{"formula": "amorphous InGaZnO4 of low density (5.53 g/cm³)", "case": "O atom (bonded to 1 In and 2 Ga; 3.62 Å from the defect) at an O vacancy holding one H (charge -1; as H on metal; the missing O was bonded to 2 In and 1 Zn; nearest metals In at 2.0 Å, In at 2.1 Å, Zn at 2.7 Å, Zn at 3.5 Å and In at 3.6 Å)", "xc": "LAK on r2SCAN geometries", "remark": "such values missed their lab check; a learned potential made the glass; it may ionize in a larger cell; metals trap two of the electrons, and in HSE06 such forms are almost never as stable as charge +1", "¹⁷O quadrupole coupling C_Q (eQV_zz/h) [MHz]": 5.12}